DFT results

At the GGA-PBEsol level, Ni3In2Ge in P6/mmm (-2.4% biaxial strain in the (11-20) plane, other dimensions held) (remark: without LO-TO splitting) shows a top zone-centre optical mode of 338 cm-1.

According to r²SCAN, the scandium indium gallium nitride Sc₂InGaN₄ in Amm2, No. 38 has an a of 3.417 Å, a lattice constant b of 6.860 Å, a lattice parameter c of 9.570 Å, a density of 4.894 g/cm3, a mean NN distance of 2.038 Å and a d_min(N–first shell) of 1.987 Å.

At the GGA-PBEsol level, intermetallic WMoRu₄Cu₂ in Amm2, No. 38 shows a formation energy of 0.09 eV per atom.

At the r2SCAN+rVV10 level, the tantalum indium carbide Ta₂InC in R3m, No. 160 shows a density of states within about 0.2 eV of the Fermi energy of 0.377 states/eV per atom and a Fermi velocity averaged over the Fermi surface of 5.276 10⁵ m/s.

At the HSE level, HfTi3C2N2 in Pmmm shows a computed band gap of 0.00 eV.

At the GGA-PBEsol level, intermetallic Li₂Cu in P4/mmm, No. 123 (remark: without LO-TO splitting) shows a top zone-centre optical mode of 377 cm-1.

According to r²SCAN, the hafnium zinc phosphide Hf₄ZnP in I422, No. 97 (remark: doubtful) has an electron-phonon resistivity at 300 K of 61.3 micro-ohm cm.

At the MS0 level, the strontium thorium chloride SrThCl₆ in R-3, No. 148 shows a formation energy of -2.42 eV per atom.

At the PET-OMAD-S (machine-learned potential) level, Sc3CuRh2Ga3 in P-62m shows an average volume per atom of 16.1 Å³ per atom.

According to HSE, intermetallic TiTa₄Mo in C2/m, No. 12 (remark: without LO-TO splitting) has a top zone-centre optical mode of 251 cm-1.

According to GGA-PBEsol, TaCo2Al in Fm-3m (-0.75% biaxial strain in the (001) plane) has a lowest zone-center optical phonon frequency (negative if imaginary) of 198.6 cm-1.

At the GGA-PBEsol level, ordered GaAs₀.₅Sb₀.₅ in Cm, No. 8 (uniaxial ε_[100] = +3%, ε_⊥ = 0) (remark: without LO-TO splitting) shows a top zone-centre optical mode of 240 cm-1.

At the HSE level, intermetallic TiPt₄Al₃ in I4/mmm, No. 139 (in the unit cell of TiRu₄Al₃) shows a computed band gap of 0.00 eV.

At the GGA-PBEsol level, intermetallic HfCuZn₂ in F-43m, No. 216 shows a single-crystal elastic constant C44 of 63.67 GPa, an intraband plasma frequency ω_p (isotropic average) of 5.622 eV, an orientation-averaged ρλ product of 11.60 10⁻¹⁶ Ω m², a ν_VRH of 0.357, a longitudinal sound speed in the polycrystalline material of 4.208 km s⁻¹ and a S-wave velocity of the polycrystalline material of 1.984 km s⁻¹.

At the HSE level, anti-CdI2-type Ti2O in P-3m1 (+4.5% shear strain between [11-20] and [1-100]) shows a computed band gap of 0.00 eV.

According to GGA-PBEsol, Sc3Al2AgSe8 in R3m has a S-wave velocity of the polycrystalline material of 2.107 km s⁻¹ and a Debye temperature from elastic constants of 247.4 K.